## Ta2GaC(0001)/cubic ZrO2(111)
r²SCAN+rVV10 results
remark: this method failed a lab check: work of separation
work of separation: 1.84 J/m²

## P21/c As2Se3(010) on Fm-3m RbI(110)
r²SCAN+rVV10 with HSE06 band edges results
valence offset (film less substrate): 0.57 eV
conduction offset (film less substrate): -2.07 eV

## Lu2O3/GaN
r²SCAN with hybrid band edges results
remark: a learned potential made the glass
hole barrier: 1.10 eV

## 1L-PtSTe/1L-GaSe
r²SCAN+rVV10 with HSE06 band edges results
remark: this method failed a lab check: barrier for holes
hole barrier from the lower sheet into the upper: -1.368 eV

## InGaAs2(100) [zincblende (110)]/ZnTe(110) stack
r²SCAN+rVV10 with HSE06 band edges results
remark: not checked against measurements
valence offset (film less substrate): 0.21 eV
conduction offset (film less substrate): -1.27 eV

## Fm-3m PbS(110) on Ia-3 La2O3(110)
r²SCAN+rVV10 with HSE06 band edges results
valence offset (film less substrate): 2.28 eV

## Fm-3m HfN(100) on P-1 HfZrO4(001) [baddeleyite (001)]
r²SCAN+rVV10 with HSE06 band edges results
remark: this method failed a lab check: a barrier's change between two metals on one substrate
electron barrier: 0.47 eV
hole barrier: 4.90 eV

## MgGeAs2(001)/cubic CuI(100)
r²SCAN+rVV10 results
shortest distance across: 2.30 Å

## Zn impurity on the Ga site at the interface between TiN(111) and GaN(10-10), 3.03×10¹⁴ per cm²
DFT-HSE06 results
remark: a lone dopant may differ; an idealized interface; the same calculation in r2SCAN failed its lab check on Si and Ge
energy relative to the main interface site (in place of Ga, in the interior of GaN): 2.00 eV
energy relative to the main interface site (in place of Ga, in the third atomic layer of GaN): 1.02 eV
energy relative to the main interface site (in place of Ga, in the first atomic layer of GaN): 0.00 eV

## F-43m GaSb(110) on P2/c ScTaO4(110)
r²SCAN+rVV10 with HSE06 band edges results
valence offset (film less substrate): 4.23 eV
conduction offset (film less substrate): -0.95 eV

## Sr0.5Pb0.5Sn0.25Ge0.75O3/SrHf0.25Ge0.75O3 heterojunction on SrHf0.25Ge0.75O3(001)
a dielectric-dependent hybrid+SOC results
remark: this method failed a lab check: barrier for electrons
electron barrier from the first layer into the second: 1.945 eV

## P63/mmc Ti(0001) on Pmc21 ScAlN2(100) [wurtzite (11-20)]
r²SCAN+rVV10 results
remark: this method failed a lab check: work of separation
work of separation: 4.01 J/m²

## TiN(001)/KCl(110) interface
r²SCAN+rVV10 with HSE06 band edges results
electron barrier: 1.58 eV

## P21/c MoO2(10-1) on P42/mnm CoF2(101)
r²SCAN+rVV10 results
remark: this method failed a lab check: work of separation
work of separation: 2.30 J/m²

## MgSrO2/GaN
DFT-r2SCAN results
remark: a learned potential made the glass
insulator density: 3.736 g/cm³
insulator's optical permittivity: 3.114

## Zr0.8Sr0.2O1.1N0.47/GaN
r²SCAN with hybrid band edges results
remark: a learned potential made the glass
hole barrier: -0.367 eV